Calculated properties

compound  symmetry  case  functional  remark  result
LuPtGa  Pnma, no. 62  r2SCAN-relaxed structure, b < a < c  LAK  -  ballistic conductance per area (across the (111) plane) 0.540 ×10¹⁵ S/m²
LuRu  Pm-3m, no. 221  -  r2SCAN meta-GGA  not checked against measurements  ballistic conductance per area (across the (001) plane) 0.984 ×10¹⁵ S/m²; ballistic conductance per area (across the (110) plane) 1.09 ×10¹⁵ S/m²; ballistic conductance per area (across the (111) plane) 1.11 ×10¹⁵ S/m²; ballistic conductance per area (mean over all planes) 1.07 ×10¹⁵ S/m²
Nb3Te4  P63/m, no. 176  r2SCAN lattice parameters and atomic positions  HSE06 hybrid DFT  without dispersion, so weakly bound layers or chains may lie too far apart  ballistic conductance per area (across the (0001) plane) 0.289 ×10¹⁵ S/m²; ballistic conductance per area (across the (10-10) plane) 0.0377 ×10¹⁵ S/m²; ballistic conductance per area (across the (11-20) plane) 0.0380 ×10¹⁵ S/m²; ballistic conductance per area (across the (10-11) plane) 0.269 ×10¹⁵ S/m²
NiPdAs  P-62m, no. 189  r2SCAN lattice parameters and atomic positions  r2SCAN meta-GGA  -  ballistic conductance per area (across the (0001) plane) 0.633 ×10¹⁵ S/m²; ballistic conductance per area (across the (10-10) plane) 0.567 ×10¹⁵ S/m²; ballistic conductance per area (across the (11-20) plane) 0.589 ×10¹⁵ S/m²; ballistic conductance per area (across the (10-11) plane) 0.603 ×10¹⁵ S/m²
CsCl-type MgPd  -  r2SCAN lattice parameters and atomic positions  HSE06 hybrid DFT  the lattice has imaginary phonons at 295 K in one or more functionals  ballistic conductance per area (across the (001) plane) 0.874 ×10¹⁵ S/m²; ballistic conductance per area (across the (110) plane) 0.909 ×10¹⁵ S/m²; ballistic conductance per area (across the (111) plane) 0.985 ×10¹⁵ S/m²
A15 Mo3Ir  -  r2SCAN lattice parameters and atomic positions  r2SCAN + SOC  the lattice has imaginary phonons at 295 K in one or more functionals  ballistic conductance per area (across the (001) plane) 0.609 ×10¹⁵ S/m²; ballistic conductance per area (across the (110) plane) 0.677 ×10¹⁵ S/m²; ballistic conductance per area (across the (111) plane) 0.719 ×10¹⁵ S/m²
YCo2B2  I4/mmm, no. 139  -  r2SCAN meta-GGA  not checked against measurements  ballistic conductance per area (across the (001) plane) 0.665 ×10¹⁵ S/m²; ballistic conductance per area (across the (100) plane) 0.428 ×10¹⁵ S/m²; ballistic conductance per area (across the (110) plane) 0.477 ×10¹⁵ S/m²; ballistic conductance per area (across the (101) plane) 0.478 ×10¹⁵ S/m²; ballistic conductance per area (across the (111) plane) 0.484 ×10¹⁵ S/m²; ballistic conductance per area (mean over all planes) 0.523 ×10¹⁵ S/m²
La4C2Cl5  Immm, no. 71  r²SCAN geometry, a < b < c setting  r2SCAN + SOC  without dispersion, so weakly bound layers or chains may lie too far apart  ballistic conductance per area (across the (001) plane) 0.0106 ×10¹⁵ S/m²; ballistic conductance per area (across the (100) plane) 0.213 ×10¹⁵ S/m²; ballistic conductance per area (across the (010) plane) 0.0629 ×10¹⁵ S/m²; ballistic conductance per area (across the (110) plane) 0.191 ×10¹⁵ S/m²; ballistic conductance per area (across the (101) plane) 0.208 ×10¹⁵ S/m²; ballistic conductance per area (across the (011) plane) 0.0574 ×10¹⁵ S/m²
Zr5GaSn3  P63/mcm  r2SCAN structure  r2SCAN + SOC  -  ballistic conductance per area (across the (0001) plane) 0.453 ×10¹⁵ S/m²; ballistic conductance per area (across the (10-10) plane) 0.237 ×10¹⁵ S/m²; ballistic conductance per area (across the (11-20) plane) 0.239 ×10¹⁵ S/m²; ballistic conductance per area (across the (10-11) plane) 0.398 ×10¹⁵ S/m²
Au2Al  Pnma  r2SCAN structure, axes b < a < c  LAK  -  ballistic conductance per area (across the (001) plane) 0.386 ×10¹⁵ S/m²; ballistic conductance per area (across the (100) plane) 0.513 ×10¹⁵ S/m²; ballistic conductance per area (across the (010) plane) 0.580 ×10¹⁵ S/m²; ballistic conductance per area (across the (110) plane) 0.555 ×10¹⁵ S/m²; ballistic conductance per area (across the (101) plane) 0.472 ×10¹⁵ S/m²; ballistic conductance per area (across the (011) plane) 0.558 ×10¹⁵ S/m²
Ba3Hg10In  Immm  r2SCAN structure, axes a < b < c  LAK  -  ballistic conductance per area (across the (001) plane) 0.253 ×10¹⁵ S/m²; ballistic conductance per area (across the (100) plane) 0.288 ×10¹⁵ S/m²; ballistic conductance per area (across the (010) plane) 0.215 ×10¹⁵ S/m²; ballistic conductance per area (across the (110) plane) 0.277 ×10¹⁵ S/m²; ballistic conductance per area (across the (101) plane) 0.290 ×10¹⁵ S/m²; ballistic conductance per area (across the (011) plane) 0.229 ×10¹⁵ S/m²
PdSn4  Ccce, no. 68  r²SCAN meta-GGA geometry, axes labelled b, a, c from longest to shortest  DFT (PBEsol)  -  ballistic conductance per area (across the (001) plane) 0.421 ×10¹⁵ S/m²; ballistic conductance per area (across the (100) plane) 0.427 ×10¹⁵ S/m²; ballistic conductance per area (across the (010) plane) 0.384 ×10¹⁵ S/m²; ballistic conductance per area (across the (110) plane) 0.431 ×10¹⁵ S/m²; ballistic conductance per area (across the (101) plane) 0.423 ×10¹⁵ S/m²; ballistic conductance per area (across the (011) plane) 0.430 ×10¹⁵ S/m²